formula; case; functional; remark; result
AlN (wurtzite), Ca content 16.7% and Zr content 16.7% of cation sites; (0001) film at -3% biaxial strain, one quasi-random Al32Ca8Zr8N48 cell, single domain; DFT (PBEsol); the same calculation in r2SCAN+rVV10 missed its lab check; substrate-clamped piezoelectric constant d33,f in the out-of-plane direction 4.32 pm/V
Lu-substituted wurtzite AlN (8.33% cation-site substitution); (0001) film at -3% biaxial strain, one quasi-random Al44Lu4N48 cell, single domain; DFT (r2SCAN); the same calculation in r2SCAN+rVV10 missed its lab check; substrate-clamped piezoelectric constant d33,f in the out-of-plane direction 2.54 pm/V
o-ZrO2 (Pca21) with Ge on 12.5% of cation sites in a clustered arrangement; stress-free, Zr28Ge4O64 cell, single domain, axis 1 the long one and 3 along the polarization as counted from fluorite; hybrid DFT (HSE06); not checked against measurements; d33,f piezo coefficient of a clamped thin film (c-axis direction) -5.16 pm/V
La-substituted polar orthorhombic Hf0.5Zr0.5O2 with La on 6.25% of cation sites and 1.56% of the O sites vacant to compensate it; (001) film at -2% biaxial strain, one quasi-random Hf15Zr15La2O63 cell, single domain, axis 1 the long one and 3 along the polarization as counted from fluorite; r²SCAN+rVV10; "not checked against measurements; functionals disagree widely"; substrate-clamped piezoelectric constant d33,f in the out-of-plane direction 0.90 pm/V
Y-substituted polar orthorhombic ZrO2 with Y on 12.5% of cation sites and 3.12% of the O sites vacant to compensate it; (111) film at 0% biaxial strain, one quasi-random Zr28Y4O62 cell, single domain, axis 1 the long one and 3 along the polarization as counted from fluorite; DFT (PBEsol); "not checked against measurements; a more distorted form of the stress-free polar phase is lower"; substrate-clamped piezoelectric constant d33,f in the out-of-plane direction -0.42 pm/V
polar Pca2₁ phase of ZrO2 with 12.5 cat.% Ce; (111) film at +2% biaxial strain, one quasi-random Zr28Ce4O64 cell, single domain, axis 1 the long one and 3 along the polarization as counted from fluorite; r²SCAN+rVV10; not checked against measurements; substrate-clamped piezoelectric constant d33,f in the out-of-plane direction -0.86 pm/V
polar Pca2₁ phase of Hf0.5Zr0.5O2 with 12.5 cat.% La and 12.5 cat.% Nb; stress-free, one quasi-random Hf12Zr12La4Nb4O64 cell, single domain, axis 1 the long one and 3 along the polarization as counted from fluorite; DFT (LDA); "not checked against measurements; linear only in small strains"; d33,f piezo coefficient of a clamped thin film (c-axis direction) -10.46 pm/V
AlN (wurtzite), Ca content 8.33% and Si content 8.33% of cation sites; (0001) film at +3% biaxial strain, one quasi-random Al40Ca4Si4N48 cell, single domain; DFT (PBEsol); the same calculation in r2SCAN+rVV10 missed its lab check; substrate-clamped piezoelectric constant d33,f in the out-of-plane direction 9.51 pm/V
Lu-substituted polar orthorhombic ZrO2 with Lu on 6.25% of cation sites and 1.56% of the O sites vacant to compensate it; (111) film at -2% biaxial strain, one quasi-random Zr30Lu2O63 cell, single domain, axis 1 the long one and 3 along the polarization as counted from fluorite; DFT (r2SCAN); not checked against measurements; substrate-clamped piezoelectric constant d33,f in the out-of-plane direction -3.52 pm/V
Be-substituted wurtzite ZnO (8.33% cation-site substitution); (0001) film at +2% biaxial strain, one quasi-random Zn44Be4O48 cell, single domain; r²SCAN+rVV10; this method missed its lab check; substrate-clamped piezoelectric constant d33,f in the out-of-plane direction 8.23 pm/V
Ga-substituted polar orthorhombic ZrO2 with Ga on 6.25% of cation sites and 1.56% of the O sites vacant to compensate it; (111) film at 0% biaxial strain, one quasi-random Zr30Ga2O63 cell, single domain, axis 1 the long one and 3 along the polarization as counted from fluorite; DFT (LDA); not checked against measurements; substrate-clamped piezoelectric constant d33,f in the out-of-plane direction -2.06 pm/V
GaN (wurtzite), Ca content 16.7% and Ti content 16.7% of cation sites; (0001) film at +2% biaxial strain, one quasi-random Ga32Ca8Ti8N48 cell, single domain; DFT (PBEsol); the same calculation in r2SCAN+rVV10 missed its lab check; substrate-clamped piezoelectric constant d33,f in the out-of-plane direction 7.74 pm/V